Simulation summary

When Rh(001) on SrMoO4(112) (scheelite structure) is calculated with r²SCAN+rVV10, the interface distance d_int is 1.64 Å.
When Rh(111) on MgAl2O4(001) (spinel structure) is calculated with r²SCAN+rVV10, the interface distance d_int is 2.34 Å.